Simulation summary

1. TiAl3-type Pd<sub>3</sub>In (space group I4/mmm): GGA-PBEsol reflectance (589 nm) 62.93 %, refractive index at a wavelength of 589 nm 2.424, extinction coefficient at 589 nm 3.800, extinction coefficient at 193 nm 1.413
2. W<sub>2</sub>Ru<sub>5</sub>Pt intermetallic (space group Amm2): r²SCAN+rVV10 volume per atom 14.1 Å³ per atom
3. Cr2VNb2N5 (space group P-1), P-1 order: GGA-PBEsol (remark: doubtful: the cells may be in different spin or electronic states, so their differences needn't come from the stated change) net spin moment 0.28 μB per atom
4. C<sub>10</sub>H<sub>8</sub>Cl<sub>2</sub>F<sub>2</sub>N<sub>2</sub>Pt (space group P-1), under 1 GPa pressure: HSE06+D3(BJ) calculated lowest direct bandgap 3.720 eV